DFT results

- RhNiP (P4/nmm), Cu substituting for Ni, 1 in 8: AM05 (remark: doubtful) mean density of states in a window of roughly ±0.4 eV centred on E_F 0.242 states/eV per atom